crystal; symmetry; theory; remark; length of lattice vector c [Å]
hexagonal GaHgSe; P-6m2; r2SCAN meta-GGA; doubtful; 13.94